Computed values

Calculations on an isolated pair of neutral Ca and Zn atoms (lowest electronic state found, head-on collision, by centre-of-mass energy) with scalar-relativistic r²SCAN (remark: not checked against measurements) yield a minimum approach distance at an energy of 1 eV of 2.382 Å, a minimum approach distance at an energy of 3 eV of 2.000 Å, a minimum approach distance at an energy of 10 eV of 1.575 Å, a minimum approach distance at an energy of 30 eV of 1.261 Å, a minimum approach distance at an energy of 100 eV of 0.965 Å and a minimum approach distance at an energy of 300 eV of 0.721 Å.